First-principles data

An N atom (bonded to 2 C and Ti, and to Zr of the surface; one of 2 alike) of intact adsorbed Ti(NMe2)4 on clean (-111) face of ZrO2 in the monoclinic phase (surface coverage 0.75 nm⁻²) was studied in HSE06 ΔSCF on r2SCAN+rVV10 geometries (remark: not checked against measurements), where its core-level N 1s binding-energy shift (relative to N bonded to 2 C and Ti in gaseous Ti(NMe2)4) equals -0.17 eV.
Within r2SCAN ΔSCF on HSE06 geometries, an N atom (bonded to 3 Si at 1.76 to 1.82 Å; 3.6 Å from the defect's centre; 0.3 Å into the amorphous Si3N4 from the interface) at an N vacancy with added H (charge 0; 0.3 Å into the amorphous Si3N4 from the interface) in a stack of Si3N4 on Si(001) (remark: atoms' shifts narrowly missed their lab check; one small model of the interface; atoms move off their sites) is found to have a core-level N 1s binding-energy shift (relative to the same atom without the defect) of 0.01 eV.
Within r2SCAN ΔSCF on r2SCAN+rVV10 geometries, an N atom (in C9H17N2Zr; bonded to 2 C and Zr; accepting an H bond from O; one of 2 alike) of the adsorbed product of the step O-H* + ZrCp(NMe2)3 → O-Zr(C5H5)(NMe2)2* + HNMe2 on α-cristobalite SiO2(101) surface with 4.9 single silanol groups per nm² (surface coverage 0.61 nm⁻²) (remark: not checked against measurements; the product may have lower forms) is found to have a core-level N 1s binding-energy shift (relative to N bonded to 2 C and Zr in gaseous ZrCp(NMe2)3, a mean over 3 such atoms) of 0.68 eV, an initial-state part of the N 1s shift (relative to N bonded to 2 C and Zr in gaseous ZrCp(NMe2)3, a mean over 3 such atoms) of 1.13 eV and a final-state (screening) part of the N 1s shift (relative to N bonded to 2 C and Zr in gaseous ZrCp(NMe2)3, a mean over 3 such atoms) of -0.45 eV.
An N atom (bonded to 2 C and Hf; N-C 1.45 Å, N-Hf 2.07 Å; one of 2 alike) of intact adsorbed Hf(NMe2)4 on hydroxylated monoclinic (-111) HfO2 with surface densities of 2.3 × 10¹⁴ cm⁻² terminal OH, 2.3 × 10¹⁴ cm⁻² bridging OH and 2.3 × 10¹⁴ cm⁻² H2O (surface coverage 0.76 nm⁻²) was studied in PBEsol ΔSCF on r2SCAN+rVV10 geometries (remark: not checked against measurements; at best metastable, as a reacted form is lower; a bond of the surface opens), where its core-level N 1s binding-energy shift (relative to N bonded to 2 C and Hf in gaseous Hf(NMe2)4) equals -0.78 eV.
Within PBEsol ΔSCF on r2SCAN geometries, aluminum replacing gallium paired with the lithium interstitial in wurtzite gallium nitride (charge +1, atom: N with 1 Al at 1.92 Å, 1 Li at 1.97 Å and 3 Ga at 2.00 to 2.02 Å, 1.9 Å from the defect) (remark: such values missed their lab check) is found to have a core-level N 1s binding-energy shift (relative to the perfect crystal) of 0.49 eV.
Within HSE06 ΔSCF on r2SCAN+rVV10 geometries, an N atom (in C6H18N3Zr; bonded to 2 C and Zr) of the adsorbed product of the step O-H* + Zr(NMe2)4 → O-Zr(NMe2)3* + HNMe2 on hydroxyl-covered anatase TiO2(001) with a terminal OH density of 4.7 × 10¹⁴ cm⁻² (surface coverage 0.78 nm⁻²) (remark: not checked against measurements; the real surface's full reconstruction is left out; the product may have lower forms) is found to have a core-level N 1s binding-energy shift (relative to N bonded to 2 C and Zr in gaseous Zr(NMe2)4) of 0.19 eV.
An N atom (in C4H12GaN2; bonded to 2 C and Ga) of the adsorbed product of the step O-H* + Ga(NMe2)3 → O-Ga(NMe2)2* + HNMe2 on hydroxylated wurtzite ZnO(0001), with 5.6 bridging OH per nm² (coverage 0.92 per nm²) was studied in r2SCAN ΔSCF on r2SCAN+rVV10 geometries (remark: not checked against measurements; the slab has an unscreened polarization field; the product may have lower forms), where its core-level N 1s binding-energy shift (relative to N bonded to 2 C and Ga in gaseous Ga(NMe2)3) equals -2.82 eV, its initial-state part of the N 1s shift (relative to N bonded to 2 C and Ga in gaseous Ga(NMe2)3) equals -1.99 eV and its final-state (screening) part of the N 1s shift (relative to N bonded to 2 C and Ga in gaseous Ga(NMe2)3) equals -0.83 eV.
Within PBEsol ΔSCF on r2SCAN+rVV10 geometries, an N atom (bonded to 2 C and Hf; N-C 1.40 to 1.46 Å, N-Hf 2.11 Å; one of 3 alike) of intact adsorbed Hf(NEt2)4 on Ru(0001) with a quarter monolayer of atomic oxygen adsorbed at hcp hollows in a (2×2) arrangement (surface coverage 0.57 nm⁻²) (remark: not checked against measurements) is found to have a core-level N 1s binding-energy shift (relative to N bonded to 2 C and Hf in gaseous Hf(NEt2)4, after adding the adsorbate-free surface's work function) of 0.00 eV.
Within HSE06 ΔSCF, an N atom (bonded to 1 Si at 1.68 Å and 3 Ga at 1.98 to 2.04 Å; bonded to the added Si; 1.5 Å into the GaN from the interface at the Ga face (0001) of GaN) at a Ga dangling bond (backed by three N) with Si in place of the Ga (charge +2; 1.3 Å into the GaN from the interface at the Ga face (0001) of GaN) in a stack of SiO2/GaN structure with polar interfaces (remark: atoms' shifts narrowly missed their lab check; one small model of the interface) is found to have a core-level N 1s binding-energy shift (relative to the same atom without the defect) of 2.07 eV.
Al on B's site next to Si on B's site in h-BN in P63/mmc (at the measured lattice, charge -1, atom: N with 1 B at 1.40 Å, 1 Si at 1.72 Å and 1 Al at 1.74 Å, 1.7 Å from the defect) was studied in HSE06 ΔSCF on r2SCAN geometries (remark: such values missed their lab check), where its core-level N 1s binding-energy shift (relative to the perfect crystal) equals -2.67 eV.
An N atom (in C6H18N3V; bonded to 2 C and V; one of 3 alike) of the adsorbed product of the step Si-H* + V(NMe2)4 → Si-V(NMe2)3* + HNMe2 on H–Si(100)(2×1) with one Si–H bond per dimer atom (surface coverage 0.85 nm⁻²) was studied in r2SCAN ΔSCF on r2SCAN+rVV10 geometries (remark: not checked against measurements; the product may have lower forms), where its core-level N 1s binding-energy shift (relative to N bonded to 3 H in gaseous NH3) equals -2.87 eV, its initial-state part of the N 1s shift (relative to N bonded to 3 H in gaseous NH3) equals 0.97 eV and its final-state (screening) part of the N 1s shift (relative to N bonded to 3 H in gaseous NH3) equals -3.84 eV.
Within r2SCAN ΔSCF on HSE06 geometries, an N atom (bonded to 4 Ga at 1.91 to 2.00 Å; 2.0 Å from the defect's centre; 1.5 Å into the GaN from the interface at the Ga face (0001) of GaN) at a Ga dangling bond (backed by three N) (charge 0; spin moment 1 μB; 0.7 Å into the GaN from the interface at the Ga face (0001) of GaN) in a stack of HfO2 on GaN(0001) (remark: atoms' shifts narrowly missed their lab check; one small model of the interface; the mean of any spin-split line) is found to have a core-level N 1s binding-energy shift (relative to the mean line inside the GaN without the defect) of -0.05 eV.